Heusler AlMn2V (Fm-3m, No. 225) by PBEsol -> shear modulus 110 GPa, Young's modulus 280 GPa